Within rev-vdW-DF2, the reaction AlH(iPr-amd)* → Al(iPr-amd)* + H* on Al/Cu-terminated θ-CuAl2(101) (iPr-amd: N,N'-diisopropylacetamidinate) is found to have a breaking Al-H bond distance at the TS of 2.57 Å, a ν‡ (magnitude of the imaginary frequency, fixed slab) of 165 cm-1, a net Bader charge on the adsorbate in the activated complex of 0.30 e and a ZPE correction to the forward barrier of -0.03 eV.